DFT results

Within PBEsol, Al4BGa3N8 in #156 is found to have a heat of formation of -1.0 eV per atom.
Ba2CdMgSe6Zn2 in #12 was studied in r2SCAN, where its theoretical density equals 5.410 g/cc, its average distance from each atom to its closest neighbor equals 2.655 Å, its lattice parameter along the a axis equals 14.05 Å, its unit cell dimension b equals 4.153 Å, its unit-cell edge length c equals 10.70 Å and its lattice parameter β (conventional cell) equals 92.01 degrees.
the Ta-Ru compound TaRu3 in #194 was studied in r2SCAN, where its heat of formation equals -0.2 eV per atom.
Hg2MgS2Te2Zn in #42 was studied in PET-OMat-S (machine-learned potential), where its average volume per atom equals 29 Å3/atom.
As7P5Ru3 in #1 was studied in SevenNet-l3i5 (machine-learned potential), where its heat of formation equals -0.3 eV per atom.
ordered Ba0.25Ca0.75Se in #123 (at a pressure of 6 GPa) was studied in r2SCAN, where its lowest zone-center optical phonon frequency (negative if imaginary) equals 45.58 cm^-1, its ε_∞ (isotropic average) equals 5.278, its n_avg (long-wavelength limit, mean over directions) equals 2.297 and its linear birefringence (e-ray index minus o-ray index) equals 0.001.
the Li-Ir-Ga compound Li2IrGa in #216 was studied in optB88-vdW, where its electronic DOS in a window of about ±0.2 eV centered on the Fermi energy equals 0.298 states/eV per atom and its mean Fermi velocity ⟨v_F⟩ equals 8.020 10⁵ m/s.
CaMg2Bi2 in P-3m1 (at 1 GPa) was studied in PBEsol (remark: without LO-TO splitting), where its highest optical phonon frequency at Γ equals 239 cm^-1.
ordered Zn0.25Hg0.75Se in #38 was studied in N12, where its average volume per atom equals 28 Å3/atom.
the Cu-Ag compound CuAg in #187 was studied in HSE06, where its average volume per atom equals 15 Å3/atom.
the Cr-Ru compound CrRu5 in #65 was studied in PET-OMat-S (machine-learned potential), where its average volume per atom equals 14 Å3/atom.
Au2Ni2SnSb in I4mm was studied in SevenNet-l3i5 (machine-learned potential), where its bulk modulus B_0 equals 113 GPa.
YMn2Ga2C (yttrium manganese gallium carbide) in #123 was studied in PBEsol (remark: without LO-TO splitting), where its highest optical phonon frequency at Γ equals 609 cm^-1.
Within PBEsol, the Ti-Pd-Ni-Al compound Ti2PdNi3Al2 in #115 is found to have an average volume per atom of 13 Å3/atom.
Within rVV10, the Ir-Pt-Cu-Al compound Ir2PtCuAl4 in #21 is found to have an average volume per atom of 14 Å3/atom.
CsSrCO3F in P-6m2 was studied in r²SCAN+D3(BJ)-ATM, where its heat of formation equals -2.6 eV per atom.